{"compound": "Si₄CGe₃", "space_group": "#8", "method": "vdW-DF3-opt1", "average DOS within approximately ±0.4 eV of the Fermi level [states/eV per atom]": 0.103}
{"compound": "Al₃As₂Sb", "space_group": "#6", "system": "Sn on the Al site (site 4 of 6), 1 out of 12", "method": "GGA-PBEsol", "calculated E_gap (HOMO-LUMO) [eV]": 0.000}
{"compound": "HfPd₉Bi₂ intermetallic", "space_group": "#123", "system": "neutral Bi self-interstitial, 24-atom simulation cell", "method": "r²SCAN", "average DOS within approximately ±0.4 eV of the Fermi level [states/eV per atom]": 0.331}
{"compound": "ZrRhPdAu", "space_group": "Pmmm", "system": "Co substituting for Pd, 1 in 8", "method": "r²SCAN", "unit-cell parameter a [Å]": 3.814, "unit cell dimension b [Å]": 4.025, "lattice parameter c [Å]": 4.206, "average of the 12 shortest interatomic distances from the doping site [Å]": 2.798, "relative change in volume per atom [%]": -0.842}